Calculated properties

| formula | space group | system | functional | remark | result |
|---|---|---|---|---|---|
| ditungsten carbide | P3̄1m | interstitial Zn diffusion | PBEsol on r²SCAN geometries | not checked against measurements | migration barrier (within the (001) plane) 1.68 eV; migration barrier (in all three dimensions) 3.05 eV; solution energy at the highest saddle (against bulk Zn) 5.81 eV |
| MoSi₂ deposited by thermal ALD (MoBr₄ pulse, then SiH₃N(CH₃)₂ pulse) on Mo/Si-terminated tetragonal MoSi₂(110) | - | doses: 10 Pa for 2 s then 100 Pa for 10 s, with 5 s purges | a mean-field microkinetic model on r²SCAN+rVV10//rev-vdW-DF2 (worse than guessing on published processes) | this model missed its lab check; growth from the precursor alone may be false; saturation is unsure, as dense layers rebuild the surface; self-limited growth | net Mo growth per cycle (300 °C) 1.1 atoms/nm²; net Si growth per cycle (300 °C) 2.1 atoms/nm² |
| baddeleyite (zirconia) | - | Ta substituting for Zr neighboring N substituting for O, in its lowest form at each charge | HSE06 | the supercell may bias an open shell's anisotropy; its two charges lie on unlike sites or axes; not checked against measurements | transition level above the valence band top at a hydrostatic volume change of -1.5% (0/-1) 5.032 eV; transition level above the valence band top at a hydrostatic volume change of +1.5% (0/-1) 4.938 eV; transition level above the valence band top at -2% biaxial strain in the (001) plane (0/-1) 5.145 eV; transition level above the valence band top at +2% biaxial strain in the (001) plane (0/-1) 4.861 eV; transition level above the valence band top at -1% strain under uniaxial stress along [100] (0/-1) 5.024 eV; transition level above the valence band top at +1% strain under uniaxial stress along [100] (0/-1) 4.928 eV |
| alpha-AlF₃ (011̄2) slab with one surplus AlF₃ formula unit on the surface | - | reaction Al* + 3 F* + en(g) → AlF3(en)(g) (en = ethylenediamine) at the added Al atom (originally bonded to 5 F), 1.92 nm² cell | rev-vdW-DF2//r²SCAN+rVV10 | not checked against measurements | overall reaction energy per atom removed 0.90 eV |
| amorphous In-Ga-Zn oxide (In:Ga:Zn = 3:2:1) | - | 14 O atoms (those within 4 Å of the defect) at an O vacancy holding one H (charge +1; as H on metal; the missing O was bonded to 2 In, 1 Ga and 1 Zn; nearest metals Ga at 1.8 Å, Zn at 2.1 Å, In at 2.2 Å, In at 2.5 Å and In at 3.4 Å) | r2SCAN | not checked against measurements; a learned potential made the glass; without the cell's charged background, about 0.2 eV higher per unit of positive charge | mean initial-state O 1s binding-energy shift (relative to the same atoms without the defect) 0.17 eV |
| GaAlSb2 | P-4m2 | Ru on Ga's site, an ordered alloy | r²SCAN+rVV10 with HSE06 band edges | spin-orbit coupling matters here, and is left out; less sure for a partly filled d or f shell | transition level above valence band (+1/0) 0.55 eV; transition level below conduction band (+1/0) 0.55 eV; transition level above valence band (0/-1) 0.87 eV; transition level below conduction band (0/-1) 0.23 eV |
| 3C-silicon carbide | - | F substituting for C, net spin 0 μB at charge +3 and 1 μB at charge +2 | r2SCAN | such values missed their lab check | emission width at 0 K (electron capture at charge +3) 0.27 eV; emission width at 0 K (hole capture at charge +2) 0.29 eV |
| alpha-quartz germanium dioxide | - | Y substituting for Ge neighboring N substituting for O, charge +1, spin 1/2, about C1 symmetry, nucleus: O with 2 Ge at 1.75 Å, 2.81 Å from the atom with the most spin | DD-PBE0 on HSE06 geometries | a lower, rearranged state exists | isotropic ¹⁷O hyperfine coupling a -2.51 MHz; axial ¹⁷O hyperfine coupling b (A∥ = a + 2b) -2.45 MHz; quadrupole coupling eQVzz/h of ¹⁷O -9.15 MHz; net spin on the atom (in its Voronoi cell) 0.012 electrons |
| amorphous indium gallium zinc oxide with an atomic ratio of In:Ga:Zn = 2:1:3 | - | O atom (bonded to 4 In; 3.20 Å from the defect) at an O vacancy (charge +2; the missing O was bonded to 3 In and 1 Zn; nearest metals Zn at 2.1 Å, In at 2.2 Å, In at 2.4 Å, In at 2.6 Å and In at 3.5 Å) | r2SCAN | such values missed their lab check; a learned potential made the glass; includes a lasting rearrangement of the glass | quadrupole coupling C_Q of ¹⁷O -2.45 MHz; field-gradient asymmetry η 0.48 |
| 2H-WS2 | P63/mmc | Cl on S's site next to interstitial H, 2H polytype, at the measured lattice, charge 0, Cs symmetry, local vibrational mode: the 6th highest of 6, mostly of atoms other than the defect's H, in a phonon gap | r2SCAN | its lab check passed, but had no case like this | harmonic wavenumber 241 cm-1; harmonic wavenumber (³⁷Cl in place of ³⁵Cl at a Cl 1.85 Å from the defect's H) 236 cm-1 |
| cobalt monosilicide | P2₁3 | He interstitial, another low site, He next to 3 Si and 4 Co, 1.66 Å from the nearest ideal Si site | RPBE on rescaled r²SCAN geometries | not checked against measurements | relative energy (above r2SCAN's most stable site, which has He next to 2 Co and 1 Si; without zero-point energy) -0.05 eV |
| GaN(0001) surface with Cl at three-quarter coverage with respect to the top Ga layer | - | one impact of a neutral 5 eV H atom, incident along the normal, on a line that passes 1.42 Å from Cl 1.8 Å above the top and 0.16 Å from Ga 0.1 Å below the top, slab at 0 K, at the moment of the greatest force on the projectile | r2SCAN | not checked against measurements; one trajectory, not a mean | potential energy (relative to the slab at rest and the projectile far away) 3.86 eV |
| ferroelectric orthorhombic hafnium oxide | - | Zr substituting for Hf neighboring Sc substituting for Hf, charge 0, spin 1/2, about C1 symmetry, nucleus: O with 1 Zr at 2.02 Å, 1 Hf at 2.10 Å and 1 Sc at 2.16 Å, 2.69 Å from the atom with the most spin | PBEsol on HSE06 geometries | the electron may be partly the host's own | isotropic ¹⁷O hyperfine coupling a -3.71 MHz; axial ¹⁷O hyperfine coupling b (A∥ = a + 2b) -11.6 MHz; quadrupole coupling eQVzz/h of ¹⁷O -0.50 MHz; net spin on the atom (in its Voronoi cell) 0.074 electrons |
| In monomer at a close-packed step on Ta(110) | - | - | transition-state theory on PBEsol | the same calculation in r2SCAN+rVV10 missed its lab check on barriers | rate per path of hopping on the terrace (25 °C) 9.6e+09 s⁻¹; rate per path of hopping on the terrace (100 °C) 2.6e+10 s⁻¹ |
| Ge dangling bond (backed by two Ge and one Si) with B in place of the Ge near the interface of SiO2 on relaxed Si0.25Ge0.75(001) | - | 0.5 Å into the Si0.25Ge0.75 from interface 2 | r2SCAN | one site in one model; not checked against measurements | passivation reaction energy (negative if exothermic) exchanging atoms with α-rhombohedral B and Ge (Fermi level at mid-gap of Si0.25Ge0.75) 1.12 eV |
| amorphous indium gallium zinc oxide with an atomic ratio of In:Ga:Zn = 1:3:6 | - | Zn atom (bonded to 4 O; to 5 O without the defect; 2.58 Å from the defect) at an O vacancy holding one H (charge +1; as H on metal; the missing O was bonded to 1 Ga and 3 Zn; nearest metals Ga at 1.7 Å, Zn at 2.0 Å, Zn at 2.1 Å, Zn at 2.6 Å and Zn at 3.4 Å) | HSE06 on r²SCAN geometries | such values missed their lab check; a learned potential made the glass | quadrupole coupling C_Q of ⁶⁷Zn 13.7 MHz |